Computed values

PET-OMat-S (machine-learned potential) run on Ca2 O8 Si3 (C2/m), (001)-plane biaxial strain: -1% finished: E_strained − E_unstrained = 1.488 meV per atom, average of the two in-plane principal stresses (tension taken as positive) = -2.247 GPa
r²SCAN+D3(BJ) run on Cd1 I1 P1 (Cmcm) finished: mean atomic volume = 31.0 Å³/atom